adsorbate-free Ir (111) facet, surface Ir atom (bonded to H and 9 Ir; level with the adsorbate-free surface's top heavy atom; one of 2 alike) beside reacted SiH2Cl2 (split into Cl2Si (on Ir) and 2 × H (on Ir)), coverage 0.98 × 10¹⁴ cm⁻²
functional: r²SCAN+rVV10
remark: other products may be lower
Ir-H bond distance: 1.87 angstrom
min. Ir-Ir bond distance: 2.63 angstrom
maximum Ir–Ir bond length: 2.76 angstrom